| compound | system | functional | remark | NQCC C_Q for ¹⁷O [MHz] |
|---|---|---|---|---|
| amorphous InGaZnO4 cooled from the melt at 3 K/ps | O atom (bonded to 1 Ga and 2 Zn; 3.08 Å from the defect) at an O vacancy (charge 0; the missing O was bonded to 1 In, 1 Ga and 2 Zn; nearest metals Ga at 1.7 Å, Zn at 1.7 Å, In at 2.6 Å, Zn at 2.8 Å and Ga at 3.7 Å) | LAK on r2SCAN geometries | such values missed their lab check; a learned potential made the glass | 4.43 |